## orthorhombic VTaNbC₃(010) surface in Imm2, 6.6 Å film
DFT (PBE) results
surface energy: 1.37 J/m²

## trigonal TaGeSi(0001) surface in P3₂12, 6.6 Å film
DFT (PBE) results
remark: doubtful: it includes the strain energy of another functional's geometry
surface energy: 2.03 J/m²

## orthorhombic Ti₃MoN₂(010) surface in Imm2, 4.2 Å film
r2SCAN meta-GGA results
surface energy: 1.93 J/m²

## rhombohedral InBNP(112̄0) surface in R3m, 10.2 Å film
DFT (PBEsol) results
remark: doubtful: it includes the strain energy of another functional's geometry
surface energy: 1.03 J/m²

## CdZn4S5 in I-4m2, (100) surface, 7.8 Å film
DFT-LDA results
remark: doubtful: it includes the strain energy of another functional's geometry
surface energy: 0.66 J/m²

## MgO in Fm-3m, (001) surface, 4.2 Å film
MACE-MPA-0 (machine-learned potential) results
surface energy: 0.73 J/m²
experiment: surface energy 1.2 J/m² ((001) face, extrapolated to 0 K)

## α-alumina(0001) surface in R3̄c, 8.8 Å film
rigid-ion Morse (force field) results
surface energy: 2.74 J/m²
experiment: Al2O3 (R-3c): mean surface energy 1 J/m² (from equilibrium with liquid nickel, sessile drop)

## WP2 in C2/m, (110) surface, 5.8 Å film
PET-MAD-S 1.6 (machine-learned potential) results
surface energy: 1.42 J/m²

## Ru2PAs in Pmn21, (010) surface, 16.9 Å film
SevenNet-0 (machine-learned potential) results
surface energy: 1.09 J/m²

## tetragonal Co₂ZnSn(110) surface in P4/mmm, 8.6 Å film
MACE-MPA-0 (machine-learned potential) results
surface energy: 1.00 J/m²

## cubic strontium hexaboride(110) surface in Pm3̄m, 11.9 Å film
SCAN results
remark: doubtful: it includes the strain energy of another functional's geometry
surface energy: 3.09 J/m²

## tetragonal CuPt(110) surface in P4/mmm, 7.8 Å film
PET-OMat-S (machine-learned potential) results
surface energy: 1.75 J/m²

## orthorhombic TaNbB₂(010) surface in Amm2, 6.5 Å film
DFT (PBEsol) results
surface energy: 4.34 J/m²

## galena (lead sulfide) in Fm3̄m, (001)-oriented surface, 11.9 Å film
r2SCAN meta-GGA results
surface energy: 0.17 J/m²

## orthorhombic PtGeSe(100) surface in Pca2₁, 6.0 Å film
DFT (PBEsol) results
surface energy: 0.70 J/m²

## tetragonal InGaSe₂(110) surface in P4/mmm, 11.3 Å film
DFT (PBE) results
remark: doubtful: it includes the strain energy of another functional's geometry
surface energy: 0.11 J/m²

## ilmenite-type lithium metaarsenate(112̄0) surface, 9.6 Å film
revPBE+D3(BJ) results
remark: doubtful: it includes the strain energy of another functional's geometry
surface energy: 1.45 J/m²

## rock-salt NbC in Fm-3m, (001) surface, 4.4 Å film
DFT-LDA results
remark: doubtful: it includes the strain energy of another functional's geometry
surface energy: 2.00 J/m²
experiment: NbC (Fm-3m): mean surface energy 2.35 J/m²

## monoclinic YScIn₂N₄(010) surface in Cm, 6.6 Å film
DFT (PBE) results
remark: doubtful: it includes the strain energy of another functional's geometry
surface energy: 1.75 J/m²

## Na2LiF3 in P-3m1, (10-10) surface, 11.0 Å film
PBE+D4 results
remark: doubtful: it includes the strain energy of another functional's geometry
surface energy: 0.72 J/m²

## cubic NiCu₂(111) surface in Fm3̄m, 15.9 Å film
vdW-DF-cx results
remark: doubtful: it includes the strain energy of another functional's geometry
surface energy: 1.33 J/m²

## ilmenite CdSnO3 in R-3, (11-20) surface, 8.2 Å film
AM05 results
remark: doubtful: it includes the strain energy of another functional's geometry
surface energy: 1.11 J/m²

## wurtzite magnesium telluride(101̄0) surface, 16.0 Å film
DFT-LDA results
remark: doubtful: it includes the strain energy of another functional's geometry
surface energy: 0.38 J/m²

## monoclinic ZrTi₃N₄(010) surface in C2/m, 4.6 Å film
DFT (PBEsol) results
surface energy: 3.04 J/m²